First-principles data

compound; system; theory; remark; photon energy at which the O K-edge absorption cross section first reaches 0.25 Mb [eV]; spectral centroid E_c of the oxygen K-edge absorption in the range 528 to 548 eV [eV]; O K-edge XAS peak position (1st of 2 peaks) [eV]; E_peak (O K-edge XAS, 2nd of 2 peaks) [eV]
a-InGaZnO4 obtained at a quenching rate of 3 K ps⁻¹; O atom (neighbours In at 2.05 Å (which has 6 O), In at 2.06 Å (6 O), In at 2.34 Å (6 O)), defect-free, quenched sample 4, 1 eV broadening, energy scale calibrated to ZnO's measured peak; r²SCAN with half a core hole; "such values missed their lab check; a learned potential made the glass"; 531.14; 538.18; 532.9; 537.1